DFT results

- trigonal Ti2Rh3Cu [P-3m1, No. 164]: DFT (r2SCAN) calculated density 9.31 g/cm³, decomposition energy (negative if stable) -18 meV per atom, cohesive energy per atom 5.64 eV/atom, density of states at the Fermi level 0.23 per eV per atom